Computed values

formula & space group & system & functional & remark & density of states within about 0.2 eV of the Fermi level [states/eV per atom] \\
\hline
RuRhPtAl3 & Amm2 & (010) surface, 6.2 Å film & mBEEF & - & 0.447 \\
La$_{3}$Cu(100) surface & Pnma & film 10.5 angstroms in thickness & r2SCAN+SOC & - & 1.256 \\
Ca2IrZn6 & P-3m1 & (0001) surface, 11.9 Å film & vdW-DF-C09 & doubtful & 0.426 \\
Y4InSnC2 & P-6m2 & (11-20) surface, 7.1 Å film & r2SCAN meta-GGA & doubtful & 0.583 \\